| Crystal | System | Theory | Remark | Result |
|---|---|---|---|---|
| the reaction BH3* → BH2* + H* on Mo(110) precovered with 6.2 I per nm² | 1.12 nm² cell | RPBE//rev-vdW-DF2 | - | activation barrier relative to the adsorbed reactant 0.15 eV; activation energy of the reverse reaction from the separately adsorbed products 0.50 eV; transition-state energy relative to that on the clean surface, both referenced to the gas phase 0.98 eV |
| the reaction Rh(EtCp)(cod)* → Rh(cyclo[C(CHCH3)CHCHCHCH])(cod)* + H* on Rh(211) precovered with 7.9 O per nm² | 1.78 nm² cell, cod: 1,5-cyclooctadiene | RPBE//rev-vdW-DF2 | the barrier may be too high, as the path starts above the reactants' lowest state; the surface itself rearranges; the layer rearranges into a higher form than its reference, and a lower one may exist; the reactant is unbound in this method, so this means little | activation barrier relative to the adsorbed reactant 1.62 eV |
| reaction Ru(PhEt)(chd)* → Ru(chd)* + PhEt* on Ru(10-15) precovered with 1.2 PhEt per nm² | 1.69 nm² cell, PhEt: ethylbenzene, chd: 1,3-cyclohexadiene | r²SCAN+rVV10//rev-vdW-DF2 | the same calculation in rev-vdW-DF2 missed its lab check on clean surfaces' barriers; an adsorbate's ring lies on the surface, and has nearly left its metal; the saddle has no imaginary mode on a rigid slab | activation barrier relative to the adsorbed reactant 0.60 eV |
| the reaction Ir(C2H4)2(Cp)* → Ir(C2H4)2* + (Cp)* on Ir(111) precovered with 5.0 O per nm² | 1.61 nm² cell | r²SCAN+rVV10//rev-vdW-DF2 | the same calculation in rev-vdW-DF2 missed its lab check on clean surfaces' barriers; the saddle is mainly another motion than the bond's breaking | activation barrier relative to the adsorbed reactant 0.99 eV |